Simulation summary

1. AlCaZn2 [R-3m, #166], on the lattice of CaCu2Al: GGA-PBEsol resistivity at 300 K 18.3 μΩ cm
2. TiRuAl2 [Fm-3m]: GGA-PBEsol density of states within about 0.2 eV of the Fermi level 1.102 states/eV per atom, mean Fermi velocity 2.406 10⁵ m/s, spin polarisation near the Fermi level 54.13 %, largest spin moment on one atom 0.362 μB
3. MgS2Sn [P3m1, #156]: BEEF-vdW electron effective mass 0.37 m_e
4. CrB-type manganese monoboride: DFT-LDA density of states within about 0.2 eV of the Fermi level 0.529 states/eV per atom, mean Fermi velocity 2.977 10⁵ m/s, spin polarisation near the Fermi level 13.20 %, largest spin moment on one atom 1.804 μB
5. CaLa2Zn [P4/mmm, #123]: HISS calculated band gap 0.00 eV
6. ordered Al0.5Ga1.5S3 [P1, #1]: GGA-PBEsol calculated band gap 1.90 eV
7. Hf2TiCN [R3m]: r²SCAN density of states within about 0.2 eV of the Fermi level 0.611 states/eV per atom, Drude plasma energy (mean over directions) 3.120 eV, Drude plasma energy (in the basal plane) 3.195 eV, Drude plasma energy (along c) 2.964 eV, resistivity times mean free path, ρλ (mean over directions) 15.53 10⁻¹⁶ Ω m², resistivity times mean free path, ρλ (in the basal plane) 15.16 10⁻¹⁶ Ω m²
8. In4AlP4Bi [Imm2]: r²SCAN (remark: without LO-TO splitting) highest zone-center phonon 388 cm-1